{"compound": "amorphous InZnO_x (In/Zn = 1/5)", "system": "In atom (bonded to 5 O at 2.07 to 2.32 Å), defect-free, melt-quenched sample 4", "method": "r2SCAN with semicore states", "remark": "such values missed their lab check, which had only other elements; a learned potential made the glass", "¹¹⁵In nuclear quadrupole coupling constant (C_Q) [MHz]": -296}
{"compound": "the reaction Hf(MeCp)2* + H* → Hf(MeCp)* + MeCpH* on Si-terminated HfSi(210) (axes b < c < a)", "system": "MeCpH: 1-methylcyclopentadiene", "method": "r2SCAN+rVV10//rev-vdW-DF2", "remark": "the same calculation in rev-vdW-DF2 missed its lab check; a lower minimum lies just before the saddle; only an estimate, as no saddle converged", "transition-state energy relative to the separately adsorbed reactants [eV]": 0.71}
{"compound": "wurtzite AlN", "system": "Ge_Al–V_Al pair, charge +1, spin 3/2, about Cs symmetry, nucleus: Ge with 4 N at 1.81 to 1.89 Å, part of the defect, 3.75 Å from the atom with the most spin", "method": "DFT-HSE06", "remark": "the isotropic part lacks core polarization", "⁷³Ge principal hyperfine coupling constant of smallest magnitude [MHz]": 1.19, "⁷³Ge A-tensor principal component (second largest in magnitude) [MHz]": 1.27, "⁷³Ge principal hyperfine coupling constant (largest in magnitude) [MHz]": 1.31}
{"compound": "rutile GeO₂", "space_group": "P4₂/mnm, tetragonal", "system": "Pd_Ge, charge -1, spin 1/2, about C2h symmetry, nucleus: O with 2 Ge at 1.84 to 1.86 Å and 1 Pd at 1.99 Å, 1.99 Å from the atom with the most spin, mean of 2 alike", "method": "DD-PBE0 on HSE06 geometries", "¹⁷O Fermi contact term [MHz]": -30.5, "anisotropic ¹⁷O hyperfine coupling constant b (A∥ = a + 2b) [MHz]": -5.39, "¹⁷O quadrupolar coupling constant C_Q [MHz]": 8.80, "spin density integrated over the atom's Voronoi cell [electrons]": 0.028}